Computed values

[r2SCAN+rVV10 (on a learned potential's structures, which DFT didn't relax again where its forces were small, with any size correction from that potential's own relaxations)] Rb4H3Cl (No. 229), ion: H, by: vacancy, directions: 3: hydrogen vacancy migration energy for three-dimensional diffusion = 0.07 eV
[r2SCAN+rVV10 (on a learned potential's structures, which DFT didn't relax again where its forces were small, with any size correction from that potential's own relaxations)] RaRb2H4 (No. 122), ion: H, by: vacancy, directions: 3: hydrogen vacancy migration energy for three-dimensional diffusion = 0.18 eV